Simulation summary

With perturbation theory (r²SCAN), we obtain for rhombohedral MgSb2Te4 (R-3m) (temperature: 300, bands: hse06, carriers: electrons, doping: 19) a clamped-ion permittivity ε∞ used for AMSET transport calculations of 17.5.